SevenNet-l3i5 (machine-learned potential) gives Cu2IrAl3 (P4/mmm) a lowest optical phonon at the zone centre (negative if imaginary) of 70.13 cm⁻¹.
HSE06+D3(BJ) predicts that C₁₀H₄Cl₅NO₂S (P1̄) (-3% strain along the [001] axis, no transverse cell relaxation) has a lowest optical phonon at the zone centre (negative if imaginary) of 32.40 cm⁻¹.
GGA-PBEsol gives In₄Co (Ibam) a lowest optical phonon at the zone centre (negative if imaginary) of 47.19 cm⁻¹.
SevenNet-0 (machine-learned potential) gives CaNi₂Sb₂ (I4/mmm) a lowest optical phonon at the zone centre (negative if imaginary) of -44.28 cm⁻¹.
SevenNet-0 (machine-learned potential) predicts that Mn₃Ni₂ (P4/mmm) has a lowest optical phonon at the zone centre (negative if imaginary) of 63.43 cm⁻¹.
GGA-PBEsol predicts that MgIn₂Se₂S₂ (C2) has a lowest optical phonon at the zone centre (negative if imaginary) of 68.37 cm⁻¹.
PET-MAD-S 1.6 (machine-learned potential) predicts that Sr₂Pt₄AgBi₃ (P4̄m2) (remark: doubtful: it relaxed to a cell whose proportions differ from the given one's by over 8%) has a lowest optical phonon at the zone centre (negative if imaginary) of -53.40 cm⁻¹.
r2SCAN+D3(BJ) predicts that C₆H₁₄O₅ (C2) (6 GPa) has a lowest optical phonon at the zone centre (negative if imaginary) of 74.94 cm⁻¹.
GGA-PBEsol predicts that TaNbAsP (Cm) has a lowest optical phonon at the zone centre (negative if imaginary) of 120.5 cm⁻¹.
GGA-PBEsol gives Ti₃GeO (Pm3̄m) a lowest optical phonon at the zone centre (negative if imaginary) of 119.9 cm⁻¹.
LDA gives nickeline (nickel arsenide) (P6₃/mmc) (ε_biax = +2.25% in the (0001) plane, all other strains zero) a lowest optical phonon at the zone centre (negative if imaginary) of 98.15 cm⁻¹.
GGA-PBEsol gives PtBiSe (Pmn2₁) a lowest optical phonon at the zone centre (negative if imaginary) of 56.25 cm⁻¹.
r2SCAN+D3(BJ)-ATM predicts that Sn2HfO4 (P42/mbc) has a lowest optical phonon at the zone centre (negative if imaginary) of 49.61 cm⁻¹, a mean electronic relative permittivity of 4.992 and a long-wavelength refractive index (mean over directions) of 2.234.
GGA-PBEsol predicts that KTcCl₆ (R3̄m) has a lowest optical phonon at the zone centre (negative if imaginary) of -26.39 cm⁻¹.
rVV10 predicts that C10H4Cl2N4Se4 (P21/c) has a lowest optical phonon at the zone centre (negative if imaginary) of 11.49 cm⁻¹.
SevenNet-0 (machine-learned potential) predicts that Na₄LiI₅ (R3̄m) has a lowest optical phonon at the zone centre (negative if imaginary) of 17.20 cm⁻¹.